Simulation summary

crystal  space group  method  remark  result
AlNi on top of a-HfO2  -  r²SCAN  a learned potential made the glass  work function of the parted electrode 4.25 eV; unrelaxed work of separation 2.15 J/m²
monoclinic Pt3Si(10-1) deposited on β-Mg2Si(110)  -  r2SCAN+rVV10  this method failed a lab check: work of separation  work of separation 2.69 J/m²
face-centered cubic silver(111) deposited on foordite tin niobate (100)  -  r2SCAN+rVV10  this method failed a lab check: work of separation  work of separation 0.555 J/m²
I4/mmm VNi3(101) on I-42d CuBSe2(103)  -  r2SCAN+rVV10  -  shortest distance across 1.96 Å; interface dipole -0.645 eV
Fm-3m Au(100) on 4H SiC(10-10)  -  r2SCAN+rVV10  -  shortest distance across 2.13 Å; interface dipole 0.0136 eV
LaTc2Ge2  C2/m, monoclinic  r²SCAN  -  energy given off on taking up solid Mg 0.40 eV per Mg atom; mass that the first step takes up as Mg 5.7 %
cubic titanium nitride (100) deposited on hexagonal gallium(II) sulfide (0001)  -  r2SCAN+rVV10  -  shortest distance across 2.79 Å; interface dipole -1.09 eV
lanthanum oxyiodide/tungsten diselenide bilayer  -  r2SCAN+rVV10 with HSE06 band edges  -  electron barrier from the lower sheet into the upper 1.02 eV
cubic calcium selenide (100) deposited on cubic germanium telluride (100)  -  r2SCAN+rVV10  -  work of separation 0.669 J/m²; shortest distance across 3.03 Å; interface dipole -0.858 eV
junction between Ga0.5625Al0.4375As and AlP0.5625As0.4375 on AlAs0.3125P0.6875(110)  -  HSE06+SOC  -  electron barrier from the first layer into the second -0.273 eV; hole barrier from the first layer into the second 0.721 eV; calculated first layer's gap 1.57 eV; calculated second layer's gap 2.02 eV
tetragonal Ti5Te4(110) deposited on AlB2-type yttrium disilicide (10-10)  -  r2SCAN+rVV10  -  work of separation 0.909 J/m²; shortest distance across 2.51 Å; contact potential -0.846 eV
platinum(001) deposited on B-type pentoxide-structured tantalum pentoxide (110)  -  r2SCAN+rVV10  this method failed a lab check: a work of adhesion's change between two substrates  work of separation 1.18 J/m²; work of adhesion (at most twice the metal's surface energy) 1.18 J/m²; contact angle 122 degrees
TiAl(101) on Ta2C(0001) (anti-CdI2 structure)  -  r2SCAN+rVV10  -  work of separation 4.52 J/m²; work of adhesion (at most twice the metal's surface energy) 4.09 J/m²; contact angle 0 degrees; spacing 2.39 Å
rhombohedral aluminum fluoride (10-11) deposited on silica(101) (P41212), fit 4  -  r2SCAN+rVV10  -  shortest distance across 1.67 Å
P-3m1 Co2AlSi2(0001) on P63/mmc InGaO3(0001)  -  r2SCAN+rVV10 with HSE06 band edges  this method failed a lab check: a barrier's change between two metals on one substrate  electron barrier 0.0769 eV; hole barrier 3.22 eV
Fddd TiSi2(001) on F-43m InP(110)  -  r2SCAN+rVV10  -  shortest distance across 2.21 Å; interface dipole -1.18 eV
cubic cesium fluoride (100) deposited on cubic lead sulfide (100)  -  r2SCAN+rVV10  -  work of separation 0.400 J/m²; shortest distance across 3.01 Å; interface dipole -1.55 eV
GaAlP2  P-4m2, tetragonal  r2SCAN+rVV10  -  shear modulus 54 GPa; Young's modulus 135 GPa
silica(100) (I-42d) on top of rhombohedral iridium trifluoride (10-14), fit 3  -  r2SCAN+rVV10 with HSE06 band edges  -  valence offset (film less substrate) -3.65 eV; conduction offset (film less substrate) 0.944 eV
orthorhombic hafnium disilicide (010) deposited on hexagonal vanadium aluminum carbide (0001), fit 2  -  r2SCAN+rVV10  -  work of separation 5.16 J/m²; shortest distance across 2.38 Å; contact potential 0.521 eV
cubic lead sulfide (100) deposited on matlockite-type lead fluorobromide (001)  -  r2SCAN+rVV10  -  work of separation 0.331 J/m²; shortest distance across 3.28 Å; interface dipole 0.162 eV
BL NbCrSe5  -  r2SCAN+rVV10  -  normal stiffness 54.8 GPa/nm; shear stiffness 35.3 GPa/nm; gap between the layers' outermost nuclei 0.437 Å
β-BeO2H2(001) on top of rhombohedral barium hexafluorotitanate (11-20)  -  r2SCAN+rVV10 with HSE06 band edges  -  valence offset (film less substrate) 2.95 eV; conduction offset (film less substrate) 3.91 eV
Pnma NiGe(001) on Immm CsS(010)  -  r2SCAN+rVV10  this method failed a lab check: work of separation  work of separation 0.675 J/m²